Computed values

harmonic transition-state theory on r2SCAN+rVV10//rev-vdW-DF2 gives the reaction Ru(C6H6)(tmm)* → Ru(C6H6)* + tmm* on Ru(0001) precovered with 3.1 tmm per nm² (1.59 nm² cell, tmm: trimethylenemethane) (remark: the same calculation in rev-vdW-DF2 missed its lab check on clean surfaces' barriers; only an estimate, as no saddle converged; may be too fast, as any rise to the separated fragments isn't counted) a log10 of the forward rate constant in s⁻¹ (200 °C) of -52.8, a log10 of the forward rate constant in s⁻¹ (300 °C) of -41.2, a log10 of the forward rate constant in s⁻¹ (400 °C) of -33.1 and a log10 of the reaction probability per collision from the gas (300 °C, if the layer doesn't block it) of -52.9.

harmonic transition-state theory on RPBE//rev-vdW-DF2 gives the reaction RhCp(CO)2* → RhCp(CO)* + CO* on Rh(211) precovered with 7.9 NH per nm² (1.78 nm² of surface per periodic cell) (remark: an adsorbate's ring lies on the surface, and has nearly left its metal; the barrier may be too high, as the path starts above the reactants' lowest state; may be too fast, as any rise to the separated fragments isn't counted) a log10 of the forward rate constant in s⁻¹ (200 °C) of 5.0, a log10 of the forward rate constant in s⁻¹ (300 °C) of 6.3 and a log10 of the forward rate constant in s⁻¹ (400 °C) of 7.3.